Computed values

According to LAK, TaWMo4 [Cmme] (2 + 2 superlattice) has an average DOS within approximately ±0.4 eV of the Fermi level of 0.489 states/eV per atom.